Computed values

crystal & system & theory & remark & result \\
\hline
Sn at the Cu(111)/TiN(111) coincidence interface with N-terminated TiN & 1 solute per 0.66 nm², 4:3 surface unit cell match, twist angle 30°, TiN strain -2.4% and -2.4% & r2SCAN meta-GGA & this method missed its lab check; an idealized interface, with no sites tried inside the TiN & ΔW$_{sep}$ per solute atom (Rice-Wang), solute on the TiN fracture surface, negative for embrittlement -2.56 eV; change in interfacial work of separation ΔW$_{sep}$ per area, solute on the TiN side after fracture -0.62 J/m2 \\
oxygen atom occupying an interstitial hole at the (101) twin grain boundary in MnP-type NiSi & A = 1.01 nm² per solute & DFT (PBEsol) & not checked against measurements; the fracture surfaces are metastable & ΔW$_{sep}$ per solute atom (Rice-Wang), as-cleaved solute site, negative for embrittlement -1.59 eV \\
Nb impurity at the bcc Mo Σ7 (321)[$\bar{1}$11] symmetric tilt GB & A = 0.93 nm² per solute & RPBE & only its sign in r2SCAN was checked against measurements & change in ideal work of separation per segregant atom, Rice-Wang thermodynamic model, segregant at its most favourable site on either fracture surface (negative if embrittling) 0.14 eV \\
Cl at the Σ5 (001) twist grain boundary in fcc Rh & one solute atom per 0.72 nm² & r2SCAN meta-GGA & only its sign was checked against measurements & change in ideal work of separation per segregant atom, Rice-Wang thermodynamic model, segregant at its most favourable site on either fracture surface (negative if embrittling) -3.73 eV; ΔW$_{sep}$ (solute at its lowest-energy fracture-surface site) -0.83 J/m2 \\